compound	space group	system	theory	average outward displacement of the defect's nearest neighbors [Å]	greatest distance moved by any host atom [Å]
ordered Zr0.5Ti1.5VSi3	#6	Vac_Ti^0 (next to 8 Si, 2 Ti and 2 V), periodic cell with 24 atoms	r2SCAN	-0.050	0.171
Ir3RhIn4	#139	V_Ir^0 (8-fold site), periodic cell with 32 atoms	r2SCAN	-0.063	0.063
Hf6PdIn2	P-62m	neutral Hf vacancy (13-fold site), 27-atom cell	r2SCAN	-0.011	0.236
Hf2ZrPd9	#123	V_Pd^0 (site 2 of 4), periodic cell with 24 atoms	r2SCAN	-0.026	0.057
La2Ir4CuGa3	#115	V_Ga^0 (4-fold site), periodic cell with 30 atoms	r2SCAN	0.040	0.117
ScInGaN3	C2/m	neutral N vacancy (next to 3 Ga, 1 In and 2 Sc), 24-atom cell	r2SCAN	0.005	0.314
PbSnSSe	#6	V_S^0 (next to 1 Pb and 2 Sn), periodic cell with 32 atoms	r²SCAN+rVV10	-0.276	0.438
ordered Mg0.1Cd0.1Zn0.8Te	#1	V_Te^0 (site 7 of 10), periodic cell with 40 atoms	r2SCAN	-0.078	1.055